First-principles data

We ran r2SCAN with HSE06 band edges on Ge_As in As2IrRhTi2 [Pm] (on the 1b lattice site at 0.62, 0.5, 0.38) and found that its acceptor level (0/-) above Ev is 0.02 eV and its acceptor level (0/-) below Ec is 1.71 eV.
We ran r²SCAN on CuHfNiPt(101) [I-4m2] (terminated by a half-occupied layer of Ni, with Cu beneath and, on the other side, terminated by a half-occupied layer of Ni, with Hf beneath) and found that its surface energy γ̄ (mean of top and bottom surfaces) is 2.35 J/m² and its mean direction-averaged surface stress (tensile positive) is 1.5 N/m.
We ran r2SCAN+rVV10 with HSE06 band edges on Ba on K's site in KAgHfTe2Se [P21/m] (in the growth that favours it most) and found that its energy of defect formation with the Fermi level at the gap centre is 0.46 eV.
We ran r²SCAN on scheelite-type F4SrZn(001) (terminated by 2 F, with SrZn beneath, from the bulk band edges) and found that its electron affinity is 2.7 eV.